Calculated properties

r2SCAN meta-GGA predicts that Ba3 Pd1 Sb2 in Pnma has a formation energy of -1.17 eV per atom.
r2SCAN meta-GGA gives Mn5 O13 Sr5 in P4/m a net magnetic moment of 0.00 μB per atom.